DFT results

Q: What does DD-r2SCAN give for a defect pair of substitutional zinc and substitutional boron in Si-I (net spin 0 μB at charge -1 and 1 μB at charge -2) (remark: the pair isn't bound at some charges; such values missed their lab check)?
A: The spectral width of the emission at T = 0 K (h⁺ capture, initial q = -2) is 0.11 eV.

Q: What does hybrid DFT (HSE06) give for a substitutional tellurium impurity at the oxygen site in α-quartz SiO₂ (P3₂21) (net spin 1 μB at charge +3 and 2 μB at charge +2) (remark: it has rearranged away from the named sites; an unsure charge correction; such values missed their lab check)?
A: The full width at half maximum of the emission band at 0 K for electron capture at charge +3 is 0.66 eV.

Task: estimate the hybrid DFT (HSE06) result for a defect pair of hydrogen in an interstitial position and a substitutional carbon impurity at the oxygen site in monoclinic HfO₂ (on the O site with 4 Hf neighbours at a mean 2.20 Å, net spin 1 μB at charge 0 and 0 μB at charge -1, in a metastable form at charge 0) (remark: one charge is never the lowest (negative U); the host also self-traps holes; such values missed their lab check).
Answer: spectral width of the emission at T = 0 K (h⁺ capture, initial q = -1) 0.51 eV

Task: estimate the DFT (r2SCAN) result for a substitutional niobium impurity at the silicon site in beta-Si₃N₄ (net spin 0 μB at charge +1 and 1 μB at charge 0) (remark: such values missed their lab check).
Answer: full width at half maximum of the emission band at 0 K for electron capture at charge +1 0.52 eV and spectral width of the emission at T = 0 K (h⁺ capture, initial q = 0) 0.53 eV